Simulation summary

Formula & Space group & Case & Functional & Remark & Result \\
\hline
amorphous Si$_3$N$_4$ surface terminated with 4.3 NH$_2$ and 4.3 NH groups per nm² & - & band of the antisymmetric N-H stretch of NH2 bonded to Si (the higher in wavenumber of 2 such; one mode per cell), 1.2 nm² cell & rev-vdW-DF2 & such values missed their lab check in r2SCAN+rVV10; one small patch, and a learned potential made the glass & vibrational frequency in the harmonic approximation 3500 cm^-1 \\
MgO & Fm$\bar{3}$m & in shear on (111) along [1-10], other stresses relaxed & RPBE & the same calculation in r2SCAN missed its lab check; in r2SCAN an instability sets in before the peak & ideal shear strength (first maximum of the true stress) 13.8 GPa \\
sandwich of non-crystalline HfO$_2$ between TiN(001) slabs (oxygen content raised by 5.2 atoms per nm²) & - & added O atom (bonded to 2 Hf at 1.88 to 1.95 Å with an angle of 137°; 4.3 Å into the amorphous HfO2 from the electrode's outer plane) at interstitial O (4.3 Å into the amorphous HfO2 from the electrode's outer plane) in a stack & PBEsol ΔSCF on r2SCAN geometries & atoms' shifts narrowly missed their lab check; one small model of the interface; the stack has a lower, rebuilt form; includes a wider rearrangement of the stack; atoms move off their sites; the oxide's binding energies are probably too high & BE(O 1s) from the Fermi level after calibration against a single measured line 529.71 eV \\
gas-phase reaction SbCl3(NH3) → SbCl3 + NH3 & - & - & a collision-limit estimate on ωB97M-V//PBE0-D3(BJ) & not checked against measurements; at the collision or kT/h limit & log10 of the upper-bound first-order rate constant (s⁻¹) in the high-pressure limit at 400 °C 13.1 \\
tetragonal (P42/nmc) ZrO2 with Y on 12.5% of the cation sites, Si on 6.25% of the cation sites and compensating vacancies on 3.12% of the O sites & - & stress-free, one quasi-random Zr26Y4Si2O62 cell & r2SCAN & not checked against measurements; the tetragonal cell has distorted in this method & shortest axis of the pseudocubic unit cell 5.147 Å; intermediate edge length of the pseudocubic cell 5.153 Å; longest pseudocubic lattice constant 5.161 Å \\
α-Al$_2$O$_3$ (0001) (hydroxylated, bridging OH: 15.3 nm⁻²) & - & surface O atom (bonded to 2 Al, and to Mo of the adsorbate; accepting an H bond from O; 0.1 Å above the adsorbate-free surface's top heavy atom) beside the adsorbed product of the step O-H* + Mo(NtBu)2(NMe2)2 → O-Mo(NtBu)2(NMe2)* + HNMe2, coverage 0.73 per nm² & HSE06 ΔSCF on r2SCAN+rVV10 geometries & its lab check passed, but had no case like this; the product may have lower forms & O 1s binding energy (referenced to the vacuum level of the adsorbate-free surface, calibrated to one measured line) 534.25 eV; XPS chemical shift of O 1s from the substrate component 0.09 eV \\
Hf$_{0.5}$Zr$_{0.5}$O$_2$:Y (6.25 cat%) in the monoclinic P21/c phase with compensating V_O on 1.56% of sites & - & clamped to the polar phase's (001) plane at +2% biaxial strain, in its own lowest orientation, one quasi-random Hf15Zr15Y2O63 cell & HSE06 on r2SCAN+rVV10 geometries & not checked against measurements & calculated energy gap (counting any defect levels) 5.23 eV \\
amorphous In-Ga mixed oxide with a molar In-to-Ga ratio of 1:5 & - & O atom (bonded to 3 Ga; 2.44 Å from the defect) at an O vacancy holding two H (charge +2; as one H on metal and a hydroxyl; the missing O was bonded to 3 Ga; nearest metals Ga at 2.0 Å, Ga at 2.2 Å, Ga at 2.6 Å, Ga at 3.2 Å and Ga at 3.4 Å) & LAK on r2SCAN geometries & such values missed their lab check; a learned potential made the glass & nuclear quadrupole coupling constant C_Q of ¹⁷O 6.58 MHz \\